First-principles data

freestanding (-111)-oriented monoclinic HfO2 (P21/c) thin film with a thickness of 2 cation layers, with 4 × (O replaced by 2 F) on each face per 44 Å² cell by r2SCAN+rVV10 (remark: not checked against measurements; it may have no barrier to the lower form; only metastable; the k-mesh can miss a band edge) → bulk-referenced electron affinity (average of the two surfaces) 5.54 eV
freestanding (100)-oriented monoclinic ZrO2 (P21/c) thin film with a thickness of 6 cation layers, with 2 × (O added as a peroxide) on each face per 28 Å² cell by r2SCAN+rVV10 (remark: not checked against measurements; the k-mesh can miss a band edge) → bulk-referenced electron affinity (average of the two surfaces) 4.98 eV
free-standing Hf0.5Zr0.5O2 slab (parent phase: tetragonal P42/nmc, orientation: (110), cation layers: 8), indexed on a 3.6 × 3.6 × 5.2 Å cell, Hf and Zr in alternate planes, bare by HSE06 on r2SCAN+rVV10 geometries (remark: not checked against measurements; it may have no barrier to the lower form; only metastable; the k-mesh can miss a band edge) → bulk-referenced electron affinity (average of the two surfaces) 2.75 eV